DFT results

Ga-Zn-O in the amorphous phase (Ga:Zn at. ratio 2:1), Ga atom (bonded to 4 O; 3.20 Å from the defect) at an O vacancy with two H 3.4 and 5.8 Å away (charge +2; as one H on metal and a hydroxyl; the missing O was bonded to 2 Ga and 1 Zn; the metals nearest to the vacant site are Ga at 1.7 Å, Ga at 2.0 Å, Zn at 2.2 Å, Ga at 3.3 Å and Zn at 3.4 Å); HSE06 on r2SCAN geometries (remark: such values missed their lab check; a learned potential made the glass; includes a lasting rearrangement of the glass); quadrupole coupling C_Q of ⁷¹Ga: 9.0 MHz
reaction Ni(iPr-amd)2(g) + 2 Al(CH3)2Cl(g) + 1/2 H2(g) → NiAl(s) + Al(CH3)Cl2(g) + 2 CH3CH(CH3)NC(CH3)NC(CH3)CH3(g) + 3 CH4(g), iPr-amd: N,N'-diisopropylacetamidinate; ωB97M-V with measured sublimation enthalpies and rev-vdW-DF2's formation energy of the solid (remark: this method missed its lab check); reaction enthalpy at 298 K: -2.20 eV
Si-C bond scission in Si(OSiH3)2(OH)-CH3 (low-k SiCOH cluster model) by aqueous F⁻ in the presence of NH4⁺, 3 more waters included explicitly, 1 mol dm⁻³ etchant with its components already associated, proceeds associatively, not by the lowest path found; ωB97M-V/C-PCM//B3LYP-D4 (remark: this method missed its lab check); Gibbs energy barrier at 25 °C (largest rise from the reactants or any minimum reached first): 174.9 kJ/mol
wurtzite GaN (space group P63mc), F interstitial defect neighboring a H interstitial defect, total magnetic moment 0 μB for q = +2 and 1 μB for q = +1; HISS (remark: the same atoms are lower as another defect; a lower electronic state was found; it has rearranged away from the named sites; one vibration describes it poorly; such values missed their lab check); Huang Rhys factor (charge +2, from the geometry of charge +1): 61; effective phonon energy (charge +2, along the +2/+1 configuration coordinate): 51 meV; effective phonon energy (charge +1, along the +2/+1 configuration coordinate): 34 meV
zinc-blende GaP (space group F-43m), Ga on P's site, charge -2, atom: Ga with 4 Ga at 2.33 Å, part of the defect; HSE06 ΔSCF on r2SCAN geometries (remark: such values missed their lab check, which had only other elements; one k-point can split like atoms by about 0.3 eV); core-level Ga 2p binding-energy shift (relative to the perfect crystal): -2.69 eV
amorphous In-Zn oxide (In:Zn = 1:2), O atom (bonded to 4 Zn; 2.82 Å from the defect) (the lower in shift of 2 such) at interstitial H (charge -1; as H on metal; nearest metals Zn at 1.8 Å, In at 2.0 Å, Zn at 2.8 Å, Zn at 3.0 Å and In at 3.0 Å); r2SCAN (remark: not checked against measurements; a learned potential made the glass; usually not the lowest form at this charge; without the cell's charged background, about 0.2 eV higher per unit of positive charge; with the core hole its sign may differ); initial-state O 1s binding-energy shift (relative to its element's mean in the defect-free film): -0.11 eV; initial-state O 1s binding-energy shift (relative to the same atom without the defect): -0.23 eV
Co (space group P63/mmc), random distribution of interstitial oxygen, concentration of 3.1 per 100 lattice sites, magnetic moments initialized parallel; LDA on PBEsol geometries; density of states at the Fermi level: 0.92 states/(eV atom)
SiI on (131)-oriented C54 TiSi2 with a mixed Si/Ti terminating layer (crystal axes chosen so that a < b < c); rev-vdW-DF2 (remark: this method missed its lab check; some starts fell apart, so it may be short-lived); formation energy (against SiH4(g), HI(g) and H2(g)): -2.40 eV
anatase TiO2 (I41/amd) with F on 1.56% of the O sites (9.1×10²⁰ cm⁻³), periodic array of neutral dopants, at the undoped r2SCAN lattice, no spin-orbit coupling; LAK on r2SCAN geometries (remark: not checked against measurements); Fermi level above the conduction band edge: 0.301 eV
gas-phase abstraction Ta((CH3)3CN)(N(CH3)2)3 + OH → Ta(CH3C(CH2)(CH3)N)(N(CH3)2)3 + H2O; PBE0-D3(BJ)//ωB97X-D3(BJ) (remark: the same calculation in ωB97M-V missed its lab check on transition metals' reaction enthalpies); reaction enthalpy at 298 K: -63.6 kJ/mol
SiH2Cl2 on Ge(110) whose top Ge atoms each carry one H, 0.74 intact molecules per nm²; r2SCAN+rVV10; shortest nonbonded distance from adsorbate Si to surface Ge: 4.03 Å; largest change in Si-Cl bond length on adsorption: 0.003 Å; largest change in Si-H bond length on adsorption: -0.001 Å
amorphous Ga-Zn oxide (Ga:Zn = 5:1), H atom (neighbours Ga at 1.55 Å (which has 3 O), Zn at 2.02 Å (4 O); nearest O at 2.69 and 2.70 Å) at interstitial H (charge -1; as H on metal; nearest metals Ga at 1.5 Å, Zn at 2.0 Å, Ga at 3.0 Å, Ga at 3.3 Å and Ga at 3.3 Å); HSE06 on r2SCAN geometries (remark: such values missed their lab check, which had only other elements; a learned potential made the glass; usually not the lowest form at this charge; includes a lasting rearrangement of the glass); quadrupole coupling C_Q of ²H: 0.079 MHz; field-gradient asymmetry η: 0.18